| Compound | Space group | Case | measured | Functional | Remark | Result |
|---|---|---|---|---|---|---|
| MoMn₂Pt | P4/mmm, No. 123 | - | - | DFT-PBEsol | - | average DOS within approximately ±0.2 eV of the Fermi level 0.813 states/eV per atom; average band velocity magnitude at EF 3.889 10⁵ m/s; spin polarisation in the vicinity of the Fermi level -32.47 %; modulus of rigidity (Hill average) 145.3 GPa; isotropic Young's modulus in the Voigt–Reuss–Hill (VRH) scheme 368.4 GPa; single-crystal elastic constant C11 377.7 GPa |
| AuGaSiSe₄ | I4̄, No. 82 | - | - | DFT-r2SCAN | - | D_calc 5.800 g/cm3; ⟨dNN⟩ 2.359 Å; a-axis length 5.832 Å; cell parameter along the c axis 10.28 Å; mean distance between the gold site and the 4 closest atoms 2.602 Å |
| Mg₄SSe₃ | Pm3̄m, No. 221 | - | - | optPBE-vdW | - | V/N 20.2 Å^3/atom |
| L12 FeCu₃ | - | - | - | DFT-HSE06 | not the ground state; without LO-TO splitting | ω_max(Γ) 237 cm⁻¹ |
| ScAu₂Cd | Fm3̄m, No. 225 | at the lattice parameters of CeAu₂Cd | - | rev-vdW-DF2 | - | average DOS within approximately ±0.2 eV of the Fermi level 0.642 states/eV per atom; average band velocity magnitude at EF 6.055 10⁵ m/s |
| Hf₃S₅Te | R3, No. 146 | - | - | r²SCAN+rVV10 | doubtful: it includes the strain energy of another functional's geometry | formation energy from the elements -1.72 eV atom⁻¹ |
| RaPdBr₆ | R3̄m, No. 166 | - | - | PBE0-1/3 | - | V/N 32.6 Å^3/atom |
| SiGeO₄ | P1, No. 1 | at a pressure of 4 GPa | - | DFT-HSE06 | without LO-TO splitting | ω_max(Γ) 1132 cm⁻¹ |
| GaAlBP₃ | Imm2, No. 44 | - | - | DFT-HSE06 | - | calculated band gap Eg 1.48 eV |
| Sc₂In₃N₅ | Imm2, No. 44 | - | - | DFT-PBEsol | - | electron band mass 0.25 m₀ |
| RbCdBiI₆ | P312, No. 149 | - | - | DFT-r2SCAN | without LO-TO splitting | ω_max(Γ) 129 cm⁻¹ |
| ZnVN₂ | R3̄m, No. 166 | - | - | TM | - | average DOS within approximately ±0.2 eV of the Fermi level 0.619 states/eV per atom; average band velocity magnitude at EF 2.763 10⁵ m/s |
| ScCu₄In | F4̄3m, No. 216 | - | - | DFT-r2SCAN | - | V/N 14.4 Å^3/atom |
| ScPd₂CuGa₂ | P3̄m1, No. 164 | - | - | DFT-PBEsol | - | lowest zone-centre optic mode frequency (negative when imaginary) 65.05 cm⁻¹ |
| rock-salt scandium nitride | Fm3̄m, No. 225 | +1.5% strain applied along the [111] axis | unstrained ScN (rock-salt, Fm-3m): smallest direct gap = 2.1 eV | DFT-HSE06 | - | calculated minimum vertical band gap 1.956 eV; strain energy Es 3.468 meV/atom; uniaxial tensile stress (negative in compression) 6.573 GPa |
| Sr₂CN₂F₂ | P3̄m1, No. 164 | -0.5% strain applied along the [11̄00] axis | - | optB88-vdW | - | lowest zone-centre optic mode frequency (negative when imaginary) 67.63 cm⁻¹ |
| CuGaTeSe | Cc, No. 9 | - | - | PBEsol+D3(BJ) | - | formation energy from the elements -0.21 eV atom⁻¹ |
| NaSrHgBi | F4̄3m, No. 216 | - | - | DFT-r2SCAN | - | a-axis length 7.895 Å; D_calc 7.022 g/cm3; ⟨dNN⟩ 3.419 Å |
| Ca₄NiPt₃Ga₂ | Cm, No. 8 | - | - | DFT-HSE06 | - | average DOS within approximately ±0.4 eV of the Fermi level 0.361 states/eV per atom; mixing energy relative to Ca₂Ni₂Ga and Ca₂Pt₂Ga in the Immm structure -6.099 meV/atom |
| AuInS₂ | P4̄m2, No. 115 | - | - | DFT-r2SCAN | - | V/N 24.2 Å^3/atom |
| Ti₅Ta | P6̄2m, No. 189 | - | - | DFT-PBEsol | - | a-axis length 5.017 Å; cell parameter along the c axis 4.662 Å; D_calc 6.868 g/cm3; ⟨dNN⟩ 2.867 Å |
| Hf₆NiGe₂ | P6̄2m, No. 189 | -1% strain applied along the [0001] axis | - | DFT-PBEsol | without LO-TO splitting | ω_max(Γ) 227 cm⁻¹ |
| W3V | P4/mmm | - | - | DFT (LDA) | - | average band velocity magnitude at EF 7.347 10⁵ m/s; modulus of rigidity (Hill average) 139.3 GPa; isotropic Young's modulus in the Voigt–Reuss–Hill (VRH) scheme 363.5 GPa; single-crystal elastic constant C11 484.6 GPa; single-crystal elastic constant C12 235.7 GPa; single-crystal elastic constant C13 205.4 GPa |
| Cu₃Ag | Cmmm, No. 65 | - | - | DFT (LDA) | - | formation energy from the elements 0.10 eV atom⁻¹ |
| Sr₂PtH₄ | I4/mmm, No. 139 | +1% (001) biaxial strain | - | optB88-vdW | without LO-TO splitting | ω_max(Γ) 1983 cm⁻¹ |
| TiNb₂V | F4̄3m, No. 216 | - | - | DFT-PBEsol | - | average DOS within approximately ±0.2 eV of the Fermi level 1.889 states/eV per atom; average band velocity magnitude at EF 3.563 10⁵ m/s; Drude ħω_p (rms average over x, y and z) 7.053 eV; direction-averaged ρλ 4.074 10⁻¹⁶ Ω m² |
| HP-bismuth oxide | - | +0.8% (101̄0) biaxial strain | unstrained Bi2O3 (β, tetragonal, P-421c): band gap = 2.58 eV | r²SCANh+SOC | - | calculated minimum vertical band gap 2.705 eV; strain energy Es 0.592 meV/atom; mean in-plane stress σ∥ (positive = tensile) 0.719 GPa |
| ScTiN | P-6m2 | - | - | DFT-r2SCAN | - | lowest zone-centre optic mode frequency (negative when imaginary) 91.30 cm⁻¹ |
| AgF₂H | P6₃/mmc, No. 194 | - | - | rSCAN | doubtful | harmonic mean of the directional hole effective masses 5.775 m₀ |
| In₇Al | Fm3̄m, No. 225 | - | - | DFT-HSE06 | doubtful: it includes the strain energy of another functional's geometry | formation energy from the elements 0.07 eV atom⁻¹ |
| PdCu₂In | P4/mmm, No. 123 | - | - | DFT (LDA) | - | V/N 13.9 Å^3/atom |
| MnFe₂Co₃ | P4/mmm, No. 123 | +2.4% (110) biaxial strain | - | BLYP | - | total magnetic moment per atom 2.30 μ_B/atom |